Simulation summary

r2SCAN gives trigonal LuZr3In2 (P-3m1) a single-crystal elastic constant C33 of 163.3 GPa, a single-crystal elastic constant C44 of 46.21 GPa, a Poisson's ratio (Voigt–Reuss–Hill average) of 0.277, a longitudinal wave speed cL in a polycrystal of 4.365 km s⁻¹, a vt (polycrystal) of 2.426 km s⁻¹ and a θD from the mean sound velocity of 282.2 K.